the (110) Al3Y4Zn surface in P4/mmm (film 10.0 angstroms in thickness) was studied in DFT-LDA, where its electronic density of states near the Fermi level (within about 0.2 eV) equals 0.645 states/eV per atom.
the (100) GaNiZr4 surface in I422 (film 6.7 angstroms in thickness) was studied in HSE06 hybrid DFT (remark: doubtful: it includes the strain energy of another functional's geometry), where its E_surf equals 1.9 J/m^2.
Within r2SCAN meta-GGA, the (001) InMgSr3 surface in Cmcm (film 11.5 angstroms in thickness) is found to have an E_surf of 0.5 J/m^2.
the (100) CdSSe4Zn4 surface in I-4m2 (film 4.0 angstroms in thickness) was studied in HSE06 hybrid DFT, where its computed minimum direct band gap equals 3.044 eV.
Within MACE-MPA-0 (machine-learned potential), the (11-20) surface of Ag6Al in R-3 (11.3 Å film) is found to have an E_surf of 0.9 J/m^2.
Within mBEEF, the B_i^{0} defect in B2TiW in Pmc2_1 (32-atom cell, μ_i = μ_i(pure element)) (remark: doubtful: it includes the strain energy of another functional's geometry) is found to have an energy of formation of 3.9 eV.
Within HSE06 hybrid DFT, Ge2Hf3Ni4Si2 in Immm is found to have a formation energy per atom of -0.8 eV atom⁻¹.
Within vdW-DF-C09, a neutral Co vacancy in Ag3CuCo2Sn2 in R-3m (32-atom cell, from the pure elements) (remark: doubtful: it includes the strain energy of another functional's geometry) is found to have an energy of formation of -0.4 eV.
The (110) surface of BaCoTaO5 in C2/c (10.6 Å film) was studied in vdW-DF-C09, where its IP equals 3.8 eV.
The Vac_Tc^{0} defect in FeSi-type SiTc (32-site supercell, μ_Tc at the Tc-rich limit) was studied in PET-MAD-S 1.6 (machine-learned potential), where its energy of formation equals 1.8 eV.
Within PET-OMAD-S (machine-learned potential), MoTa2Zn2 in P4/mbm is found to have a Hill shear modulus of 73.94 GPa, a VRH Young's modulus of 197.4 GPa, a second-order elastic constant C11 of 251.7 GPa, a second-order elastic constant C12 of 185.9 GPa, a second-order elastic constant C13 of 161.7 GPa and a second-order elastic constant C33 of 268.5 GPa.
Within HSE06 hybrid DFT, Y5NiTe4 in I4/m is found to have an electronic density of states near the Fermi level (within about 0.4 eV) of 0.552 states/eV per atom.
Within HSEsol, AsMg8O2S5 in Cm (widely separated impurity pair) (remark: doubtful: it includes the strain energy of another functional's geometry) is found to have a pairwise interaction energy ΔE_int (positive = repulsive) of 0.079 eV.
Within r2SCAN meta-GGA, the (110) Ca4S5Sr surface in C2/m (film 11.4 angstroms in thickness) is found to have an E_surf of 1.1 J/m^2.
Within HSEsol+SOC, the (100) BaIn2IrPd surface in P4/nmm (film 9.3 angstroms in thickness) is found to have a workfunction of 3.6 eV.
Within HSEsol, Fe substituting for W (site 2 of 2) in W2Mo2SSe7 in P3m1 (1 in 6) is found to have a net μ_spin per cell of 2 μ_B and a largest local magnetic moment (spin contribution) of 3.129 μ_B.
Cd3S2Te in Fdd2 was studied in HISS+SOC, where its computed energy gap equals 1.9 eV.
Within DFT-LDA, BiO2 in C2/c (remark: doubtful: it includes the strain energy of another functional's geometry) is found to have a formation energy per atom of -1.4 eV atom⁻¹.
Within HSE06 hybrid DFT, the P_Ga^{0} defect (next to 3 As and 1 P) in As2GaIn2P in P3m1 (48-atom cell, μ_i = μ_i(pure element)) (remark: doubtful: it includes the strain energy of another functional's geometry) is found to have an energy of formation of 2.6 eV.
A neutral Zn vacancy (site 3 of 5) in Mg3Zn5S5Te3 in P3m1 (48-atom cell) was studied in DFT (PBEsol) (remark: doubtful: the moment doesn't fit the electron count, so bands are partly filled on this k-mesh), where its computed largest gap near E_F equals 0.811 eV and its computed occupied-unoccupied gap equals 0.000 eV.
The Sb_Ge defect (site 2 of 7) in Ge7SSe3Te3 in Cm (on 1 of 28 sublattice sites) was studied in HSE06 hybrid DFT, where its energy of substitution equals 0.9 eV.
Within SevenNet-0 (machine-learned potential), the (11-20) Ru3Sb2Ti2 surface in R3m (film 8.7 angstroms in thickness) is found to have an E_surf of 1.0 J/m^2.
InLaMgZn2 in I-4m2 was studied in HSE06 hybrid DFT, where its electronic density of states near the Fermi level (within about 0.4 eV) equals 0.443 states/eV per atom.
the (100) CoIn2 surface in Fddd (film 7.7 angstroms in thickness) was studied in HISS, where its net magnetic moment μ equals 0.6 Bohr magnetons per atom.